Computed values

When orthorhombic Rh1 Si1 Zr2 (Amm2, No. 38) is calculated with r²SCAN, the absorptive part of the interband relative permittivity at 3 eV is 16 and the absorptive part of the interband relative permittivity at 5 eV is 9.4.
We ran r²SCAN on rhombohedral Mg2 Pd4 Sn1 Y1 (R-3m, No. 166) and found that its absorptive part of the interband relative permittivity at 0.5 eV is 79, its absorptive part of the interband relative permittivity at 0.75 eV is 41, its absorptive part of the interband relative permittivity at 1 eV is 31, its absorptive part of the interband relative permittivity at 1.25 eV is 22, its absorptive part of the interband relative permittivity at 1.5 eV is 24 and its absorptive part of the interband relative permittivity at 2 eV is 12.
When EuAs2O6 (P-31m) is calculated with r²SCAN, the absorptive part of the interband relative permittivity at 3 eV is 0.13 and the absorptive part of the interband relative permittivity at 5 eV is 0.28.
We ran r²SCAN on La2In3Al (Fmmm) and found that its absorptive part of the interband relative permittivity at 0.5 eV is 26, its absorptive part of the interband relative permittivity at 0.75 eV is 26, its absorptive part of the interband relative permittivity at 1 eV is 19, its absorptive part of the interband relative permittivity at 1.25 eV is 27, its absorptive part of the interband relative permittivity at 1.5 eV is 33 and its absorptive part of the interband relative permittivity at 2 eV is 20.
We ran r²SCAN on trigonal Cu2 Ga2 Mg1 Sr1 (P-3m1, No. 164) and found that its absorptive part of the interband relative permittivity at 3 eV is 12 and its absorptive part of the interband relative permittivity at 5 eV is 5.7.
We ran r²SCAN on hexagonal Cr2 Ta1 (P6_3/mmc, No. 194) and found that its absorptive part of the interband relative permittivity at 0.5 eV is 66, its absorptive part of the interband relative permittivity at 0.75 eV is 64, its absorptive part of the interband relative permittivity at 1 eV is 38, its absorptive part of the interband relative permittivity at 1.25 eV is 32, its absorptive part of the interband relative permittivity at 1.5 eV is 34 and its absorptive part of the interband relative permittivity at 2 eV is 39.
When orthorhombic Ba2 Cs1 S4 Sn1 (Cmcm, No. 63) is calculated with r2SCAN+rVV10, the absorptive part of the interband relative permittivity at 3 eV is 0.66 and the absorptive part of the interband relative permittivity at 5 eV is 4.7.
We ran r²SCAN on rhombohedral Pd1 Ru3 Y2 (R-3m, No. 166) and found that its absorptive part of the interband relative permittivity at 0.5 eV is 54, its absorptive part of the interband relative permittivity at 0.75 eV is 53, its absorptive part of the interband relative permittivity at 1 eV is 63, its absorptive part of the interband relative permittivity at 1.25 eV is 65, its absorptive part of the interband relative permittivity at 1.5 eV is 51 and its absorptive part of the interband relative permittivity at 2 eV is 33.
We ran r²SCAN on Sr3Ag4Sn4 (Immm) and found that its absorptive part of the interband relative permittivity at 3 eV is 7.0 and its absorptive part of the interband relative permittivity at 5 eV is 5.0.
When cubic N1 Nb3 Pt2 (P4_132, No. 213) is calculated with r²SCAN, the absorptive part of the interband relative permittivity at 3 eV is 18 and the absorptive part of the interband relative permittivity at 5 eV is 10.
We ran r²SCAN on tetragonal Rh1 Ta1 (P4/mmm, No. 123) and found that its absorptive part of the interband relative permittivity at 0.5 eV is 36, its absorptive part of the interband relative permittivity at 0.75 eV is 22, its absorptive part of the interband relative permittivity at 1 eV is 17, its absorptive part of the interband relative permittivity at 1.25 eV is 15, its absorptive part of the interband relative permittivity at 1.5 eV is 15 and its absorptive part of the interband relative permittivity at 2 eV is 27.
When Ca2Pt8Si (Amm2) is calculated with r²SCAN, the absorptive part of the interband relative permittivity at 0.5 eV is 99, the absorptive part of the interband relative permittivity at 0.75 eV is 56, the absorptive part of the interband relative permittivity at 1 eV is 41, the absorptive part of the interband relative permittivity at 1.25 eV is 37, the absorptive part of the interband relative permittivity at 1.5 eV is 31 and the absorptive part of the interband relative permittivity at 2 eV is 23.